Q: What does SevenNet-l3i5+D3(BJ) (machine-learned potential) give for a substitutional I impurity at the Te site (site 3 of 6) in BiInSb2Te6 [Cm] (1 in 18)?
A: The energy of substitution is -0.55 eV.

Task: estimate the PBEsol result for Ag3PdAu2Sn8 [Pm].
Answer: average DOS within approximately ±0.4 eV of the Fermi level 0.391 states/eV per atom and enthalpy of mixing ΔH_mix from the R-3m end members Pd2AuSn4 and Ag2AuSn4 3.704 meV per atom

Q: What does PET-OMat-S (machine-learned potential) give for Cd2Zn2Hg2S5Te [P1]?
A: The atomic volume is 25.7 Å³/atom.

Task: estimate the PET-MAD-S 1.6 (machine-learned potential) result for the (10-11) face of AgCu2Sn4 [R-3m] (7.4 Å film).
Answer: specific surface energy 0.67 J/m²

Q: What does EV93 give for Rb2PtH4 [P42/mnm]?
A: The calculated largest energy gap near the Fermi level is 3.615 eV and the calculated highest occupied to lowest unoccupied eigenvalue gap is 3.615 eV.

Q: What does r²SCAN+SOC give for a neutral Hf-on-Rh antisite defect in Hf2ZrRh [P4/mmm] (32-atom cell, from the pure elements) (remark: doubtful: it includes the strain energy of another functional's geometry)?
A: The defect formation enthalpy ΔH_f is 3.09 eV.

Q: What does HSE06 give for TiFe3C [Pm-3m]?
A: The average DOS within approximately ±0.4 eV of the Fermi level is 0.217 states/eV per atom.

Task: estimate the PBEsol result for a substitutional Ir impurity at the Co site in Ru3CoRh2Al6 [Cmmm] (1 in 4) (remark: doubtful: it relaxed to a cell whose proportions differ from the given one's by over 8%).
Answer: energy of substitution -0.89 eV

Task: estimate the r2SCAN result for TaSnSe2 [P-6m2].
Answer: ΔE_f -0.68 eV atom⁻¹

Q: What does r2SCAN give for a substitutional Cr impurity at the vanadium site in Sc2VNi9 [P4/mmm] (1 in 4)?
A: The energy of substitution is 1.53 eV.

Q: What does HSE06 give for HfZr2Co [Cmc21]?
A: The calculated band gap E_g is 0.00 eV.

Task: estimate the rev-vdW-DF2 result for a neutral Se vacancy defect in TaMoS3Se [P-3m1] (36-atom cell, from the pure elements) (remark: doubtful: it includes the strain energy of another functional's geometry).
Answer: defect formation enthalpy ΔH_f 2.46 eV